{"compound": "CuC4N2H4Cl2", "system": "V(Cl)^{×} defect in a sheet, 26-atom supercell", "method": "HSE12", "remark": "doubtful", "VBM depth below vacuum [eV]": 4.61}
{"compound": "orthorhombic Zn2HfO4", "space_group": "Pbam", "method": "DFT-LDA", "calculated band-gap energy [eV]": 2.59}
{"compound": "HfRhAs", "system": "(10-10) surface slab, ~11 Å thick, indexed on the ordered crystal's axes, outermost Hf replaced by Zr", "method": "GGA-PBEsol", "electron work function [eV]": 3.44}
{"compound": "hexagonal Ni3In2", "space_group": "P63/mmc", "method": "GGA-PBEsol", "cell volume per atom [Å3/atom]": 14.8}
{"compound": "hexagonal Ta2NbV3N6", "space_group": "P-6", "method": "r2SCAN+D3(BJ)-ATM", "near-Fermi-level density of states (DOS, window half-width ≈ 0.4 eV) [states/eV per atom]": 0.241}
{"compound": "triclinic Zr2Cu2P3", "space_group": "P-1", "system": "V(Cu)^{×} defect (6-fold site), 28-atom supercell, referenced to the pure elements", "method": "MACE-MPA-0 (machine-learned potential)", "defect formation energy [eV]": 0.40}
{"compound": "tetragonal Ru3RhAl4", "space_group": "I4/mmm", "system": "(100)-oriented surface, 6.3-Å-thick slab", "method": "HISS", "electron work function [eV]": 4.85}
{"compound": "monoclinic UPb2TeO8", "space_group": "P21/c", "method": "HISS", "calculated smallest direct gap [eV]": 4.522}